Calculated properties

## Li2Fe(HPO4)(PO4) (P21)
r²SCAN+U results
density of states effective mass for electrons: 27 m₀
effective density of states in the conduction band at room temperature: 3.5e+21 cm⁻³
E(next same-spin CB) − E(lowest CB): 0.00 eV
effective mass of holes: 4.1 m₀
valence-band density-of-states effective mass: 4.3 m₀
effective density of states for holes at room temperature: 2.2e+20 cm⁻³

## AlO2Tl (Fd-3m, No. 227)
DFT (r2SCAN) results
density of states effective mass for electrons: 4.2 m₀
effective density of states in the conduction band at room temperature: 2.2e+20 cm⁻³
ΔE to next CB: 0.92 eV
effective mass of holes: 2.2 m₀
valence-band density-of-states effective mass: 11 m₀
effective density of states for holes at room temperature: 9.4e+20 cm⁻³

## FrO10Sr2Ta3 (P4/mmm, No. 123)
DFT (r2SCAN) results
density of states effective mass for electrons: 0.87 m₀
effective density of states in the conduction band at room temperature: 2e+19 cm⁻³
ΔE to next CB: 0.72 eV
effective mass of holes: 2.7 m₀
valence-band density-of-states effective mass: 5.8 m₀
effective density of states for holes at room temperature: 3.5e+20 cm⁻³

## Cs2I6InSc (Fm-3m, No. 225)
r²SCAN+rVV10 results
density of states effective mass for electrons: 10 m₀
effective density of states in the conduction band at room temperature: 8.2e+20 cm⁻³
ΔE to next CB: 0.00 eV
effective mass of holes: 0.58 m₀
valence-band density-of-states effective mass: 1.3 m₀
effective density of states for holes at room temperature: 3.9e+19 cm⁻³

## BaKPSe4 (Pnma, No. 62)
r²SCAN+rVV10 results
density of states effective mass for electrons: 0.71 m₀
effective density of states in the conduction band at room temperature: 1.5e+19 cm⁻³
ΔE to next CB: 0.12 eV
effective mass of holes: 0.93 m₀
valence-band density-of-states effective mass: 2.1 m₀
effective density of states for holes at room temperature: 7.5e+19 cm⁻³

## Bi2S6SmTl3 (C2/m, No. 12)
r²SCAN+rVV10 results
density of states effective mass for electrons: 0.29 m₀
effective density of states in the conduction band at room temperature: 4e+18 cm⁻³
ΔE to next CB: 0.93 eV
effective mass of holes: 0.92 m₀
valence-band density-of-states effective mass: 0.95 m₀
effective density of states for holes at room temperature: 2.3e+19 cm⁻³

## GdH2I4La (P-6m2, No. 187)
r²SCAN+rVV10 results
density of states effective mass for electrons: 31 m₀
effective density of states in the conduction band at room temperature: 4.4e+21 cm⁻³
E(next same-spin CB) − E(lowest CB): 0.00 eV
effective mass of holes: 2.4 m₀
valence-band density-of-states effective mass: 5.3 m₀
effective density of states for holes at room temperature: 3.1e+20 cm⁻³

## CsSbSn (P63mc, No. 186)
r²SCAN+rVV10 results
density of states effective mass for electrons: 0.14 m₀
effective density of states in the conduction band at room temperature: 1.3e+18 cm⁻³
ΔE to next CB: 0.35 eV
effective mass of holes: 0.30 m₀
valence-band density-of-states effective mass: 0.75 m₀
effective density of states for holes at room temperature: 1.6e+19 cm⁻³

## F2O12Sr3Ta4 (R-3m, No. 166)
DFT (r2SCAN) results
density of states effective mass for electrons: 1.3 m₀
effective density of states in the conduction band at room temperature: 3.8e+19 cm⁻³
ΔE to next CB: 0.00 eV
effective mass of holes: 3.0 m₀
valence-band density-of-states effective mass: 8.9 m₀
effective density of states for holes at room temperature: 6.7e+20 cm⁻³

## Bi2F7Fr (Cmmm, No. 65)
DFT (r2SCAN) results
density of states effective mass for electrons: 3.4 m₀
effective density of states in the conduction band at room temperature: 1.5e+20 cm⁻³
ΔE to next CB: 0.04 eV
effective mass of holes: 0.80 m₀
valence-band density-of-states effective mass: 1.6 m₀
effective density of states for holes at room temperature: 4.9e+19 cm⁻³

## ordered Rb0.5K0.5HgBr3 (R3, No. 146)
r²SCAN+rVV10 results
density of states effective mass for electrons: 0.34 m₀
effective density of states in the conduction band at room temperature: 5.1e+18 cm⁻³
ΔE to next CB: 4.23 eV
effective mass of holes: 0.69 m₀
valence-band density-of-states effective mass: 3.8 m₀
effective density of states for holes at room temperature: 1.9e+20 cm⁻³

## F6KNa2Ti (P1, No. 1)
r²SCAN+U results
density of states effective mass for electrons: 42 m₀
effective density of states in the conduction band at room temperature: 6.7e+21 cm⁻³
E(next same-spin CB) − E(lowest CB): 0.00 eV
absolute energy difference between the majority- and minority-spin conduction band edges: 0.65 eV
valence-band density-of-states effective mass: 25 m₀
effective density of states for holes at room temperature: 3.2e+21 cm⁻³

## monoclinic FFeKO4S
r²SCAN+U results
density of states effective mass for electrons: 16 m₀
effective density of states in the conduction band at room temperature: 1.6e+21 cm⁻³
E(next same-spin CB) − E(lowest CB): 0.00 eV
valence-band density-of-states effective mass: 19 m₀
effective density of states for holes at room temperature: 2.1e+21 cm⁻³
ΔE to next VB (same spin): 0.00 eV

## BaH9Mg2Rb3 (P-3m1, No. 164)
DFT (r2SCAN) results
density of states effective mass for electrons: 1.3 m₀
effective density of states in the conduction band at room temperature: 3.7e+19 cm⁻³
ΔE to next CB: 0.88 eV
effective mass of holes: 0.91 m₀
valence-band density-of-states effective mass: 3.0 m₀
effective density of states for holes at room temperature: 1.3e+20 cm⁻³

## EuGe(BO3)2 (R-3)
DFT (r2SCAN) results
density of states effective mass for electrons: 0.83 m₀
effective density of states in the conduction band at room temperature: 1.9e+19 cm⁻³
E(next same-spin CB) − E(lowest CB): 0.99 eV
ΔE to next VB (same spin): 0.00 eV

## FeCm3O6 (Cmc21, No. 36)
r²SCAN+U results
density of states effective mass for electrons: 20 m₀
effective density of states in the conduction band at room temperature: 2.2e+21 cm⁻³
E(next same-spin CB) − E(lowest CB): 0.00 eV
effective mass of holes: 9.8 m₀
valence-band density-of-states effective mass: 10 m₀
effective density of states for holes at room temperature: 8.4e+20 cm⁻³

## AgCsF6Rh (P312, No. 149)
DFT (r2SCAN) results
density of states effective mass for electrons: 15 m₀
effective density of states in the conduction band at room temperature: 1.4e+21 cm⁻³
E(next same-spin CB) − E(lowest CB): 2.35 eV
effective mass of holes: 22 m₀
valence-band density-of-states effective mass: 15 m₀
effective density of states for holes at room temperature: 1.4e+21 cm⁻³

## Br4Cl3Cs8H (R-3m, No. 166)
r²SCAN+rVV10 results
density of states effective mass for electrons: 0.56 m₀
effective density of states in the conduction band at room temperature: 1e+19 cm⁻³
ΔE to next CB: 0.11 eV
effective mass of holes: 16 m₀
valence-band density-of-states effective mass: 9.9 m₀
effective density of states for holes at room temperature: 7.8e+20 cm⁻³

## K2PrErS4 (P2/m)
r²SCAN+rVV10 results
density of states effective mass for electrons: 1.0 m₀
effective density of states in the conduction band at room temperature: 2.6e+19 cm⁻³
ΔE to next CB: 0.05 eV
effective mass of holes: 0.89 m₀
valence-band density-of-states effective mass: 1.6 m₀
effective density of states for holes at room temperature: 4.9e+19 cm⁻³

## CuRhS2 (R-3m, No. 166)
DFT (r2SCAN) results
density of states effective mass for electrons: 1.2 m₀
effective density of states in the conduction band at room temperature: 3.4e+19 cm⁻³
ΔE to next CB: 1.78 eV
effective mass of holes: 1.1 m₀
valence-band density-of-states effective mass: 5.4 m₀
effective density of states for holes at room temperature: 3.1e+20 cm⁻³

## O8P2RbTa (P-3, No. 147)
DFT (r2SCAN) results
density of states effective mass for electrons: 12 m₀
effective density of states in the conduction band at room temperature: 1e+21 cm⁻³
ΔE to next CB: 0.06 eV
effective mass of holes: 5.2 m₀
valence-band density-of-states effective mass: 8.8 m₀
effective density of states for holes at room temperature: 6.5e+20 cm⁻³

## NaSH·H2O (C2/m)
r²SCAN+rVV10 results
density of states effective mass for electrons: 0.44 m₀
effective density of states in the conduction band at room temperature: 7.3e+18 cm⁻³
ΔE to next CB: 1.34 eV
effective mass of holes: 5.2 m₀
valence-band density-of-states effective mass: 8.5 m₀
effective density of states for holes at room temperature: 6.2e+20 cm⁻³

## AgCs2I6Sb double perovskite
r²SCAN+rVV10 results
density of states effective mass for electrons: 0.51 m₀
effective density of states in the conduction band at room temperature: 9.3e+18 cm⁻³
ΔE to next CB: 2.36 eV
effective mass of holes: 0.32 m₀
valence-band density-of-states effective mass: 0.91 m₀
effective density of states for holes at room temperature: 2.2e+19 cm⁻³

## Li3CoGa3O8 (R-3m)
r²SCAN+U results
density of states effective mass for electrons: 7.4 m₀
effective density of states in the conduction band at room temperature: 5.1e+20 cm⁻³
E(next same-spin CB) − E(lowest CB): 0.01 eV
effective mass of holes: 2.2 m₀
valence-band density-of-states effective mass: 3.0 m₀
effective density of states for holes at room temperature: 1.3e+20 cm⁻³